First-principles data

EAM (force field) predicts that Fe2Ni3 (Immm) (remark: without LO-TO splitting) has a highest zone-center phonon of 289 cm⁻¹. PET-OMAD-S (machine-learned potential) predicts that TiTaSi2 (P-6m2) (remark: without LO-TO splitting) has a highest zone-center phonon of 431 cm⁻¹. GGA-PBE gives MgZnSe2 (P3m1) (remark: without LO-TO splitting) a highest zone-center phonon of 312 cm⁻¹. PET-OMAD-S (machine-learned potential) predicts that TiTaGe2Si2 (C2) (remark: without LO-TO splitting) has a highest zone-center phonon of 376 cm⁻¹. GGA-PBEsol predicts that TaW3Mo (Fmm2) (remark: without LO-TO splitting) has a highest zone-center phonon of 237 cm⁻¹. PBE+D3(BJ) predicts that Mg2SnBr6 (C2/m) (remark: without LO-TO splitting) has a highest zone-center phonon of 287 cm⁻¹. SevenNet-l3i5 (machine-learned potential) predicts that TiTaWMo (Cmm2) (remark: without LO-TO splitting) has a highest zone-center phonon of 230 cm⁻¹. PET-OMAD-S (machine-learned potential) gives InGaNAs (P3m1) (remark: without LO-TO splitting) a highest zone-center phonon of 529 cm⁻¹. EAM (force field) predicts that Fe3Ni2 (C2/m) (remark: without LO-TO splitting) has a highest zone-center phonon of 426 cm⁻¹. PET-MAD-S 1.6 (machine-learned potential) predicts that ZrTi5N6 (C2/m) (remark: without LO-TO splitting) has a highest zone-center phonon of 595 cm⁻¹. GGA-PBEsol predicts that HfZr2N3 (I4/mmm) (remark: without LO-TO splitting) has a highest zone-center phonon of 518 cm⁻¹. PET-OMat-S (machine-learned potential) gives Rh2GeSi (Pmn21) (remark: without LO-TO splitting) a highest zone-center phonon of 357 cm⁻¹. SevenNet-0 (machine-learned potential) predicts that VFeB2 (Amm2) (remark: doubtful: it relaxed to a cell whose proportions differ from the given one's by over 8%; without LO-TO splitting) has a highest zone-center phonon of 672 cm⁻¹. PET-OMat-S (machine-learned potential) gives Fe5Ni2 (C2/m) (remark: without LO-TO splitting) a highest zone-center phonon of 303 cm⁻¹. SevenNet-l3i5 (machine-learned potential) gives AuCoAs2 (P-3m1) (remark: without LO-TO splitting) a highest zone-center phonon of 239 cm⁻¹. GGA-PBEsol predicts that LuYOsAg (F-43m) (remark: without LO-TO splitting) has a highest zone-center phonon of 178 cm⁻¹. GGA-PBEsol gives TaNbN2 (P-6m2) (remark: without LO-TO splitting) a highest zone-center phonon of 664 cm⁻¹. PET-OMat-S+D3(BJ) (machine-learned potential) predicts that PbCdTe2 (R3m) (remark: without LO-TO splitting) has a highest zone-center phonon of 166 cm⁻¹. PET-OMAD-S (machine-learned potential) predicts that AuIn2Sb2 (P2/c) (remark: without LO-TO splitting) has a highest zone-center phonon of 144 cm⁻¹. MACE-MPA-0+D3(BJ) (machine-learned potential) gives NaSc2AgO4 (C2/m) (remark: without LO-TO splitting) a highest zone-center phonon of 515 cm⁻¹. PET-OMat-S (machine-learned potential) predicts that Ti2CrN3 (Immm) (remark: without LO-TO splitting) has a highest zone-center phonon of 582 cm⁻¹. PET-OMat-S (machine-learned potential) gives WMoSi4 (P2_1/m) (remark: without LO-TO splitting) a highest zone-center phonon of 428 cm⁻¹. MACE-MPA-0 (machine-learned potential) predicts that ZrTa2Si6 (C222) (remark: without LO-TO splitting) has a highest zone-center phonon of 380 cm⁻¹. PET-OMat-S (machine-learned potential) gives FeNi3B2 (Fmm2) (remark: not the ground state; without LO-TO splitting) a highest zone-center phonon of 492 cm⁻¹. PET-MAD-S 1.6 (machine-learned potential) gives TiVGe2 (Imm2) (remark: doubtful: it relaxed to a cell whose proportions differ from the given one's by over 8%; without LO-TO splitting) a highest zone-center phonon of 329 cm⁻¹. MACE-MPA-0+D3(BJ) (machine-learned potential) gives titanium orthosilicate (Cmmm) (remark: without LO-TO splitting) a highest zone-center phonon of 853 cm⁻¹. MACE-MPA-0+D3(BJ) (machine-learned potential) gives Bi2Sb2STe5 (Pm) (remark: without LO-TO splitting) a highest zone-center phonon of 210 cm⁻¹. PET-OMat-S (machine-learned potential) predicts that MoCrSi2 (P2_1) (remark: without LO-TO splitting) has a highest zone-center phonon of 443 cm⁻¹. DFT-LDA gives PtPdSi2 (Pmn21) (remark: without LO-TO splitting) a highest zone-center phonon of 408 cm⁻¹. SevenNet-l3i5 (machine-learned potential) gives NbCrC (P4/nmm) (remark: without LO-TO splitting) a highest zone-center phonon of 692 cm⁻¹. MACE-MPA-0 (machine-learned potential) predicts that In5As4Sb (I-4m2) (remark: without LO-TO splitting) has a highest zone-center phonon of 207 cm⁻¹. PET-OMAD-S+D3(BJ) (machine-learned potential) gives Cd3Hg2SeTe4 (I-4m2) (remark: without LO-TO splitting) a highest zone-center phonon of 178 cm⁻¹.